Computed values

rVV10 gives rhombohedral AuYSTe [R-3m, no. 166] a bulk modulus K of 45 GPa.
PET-MAD-S 1.6 (machine-learned potential) predicts that orthorhombic MoBiAs (molybdenum bismuth arsenide) [Cmc2_1, no. 36] has a bulk modulus K of 115 GPa.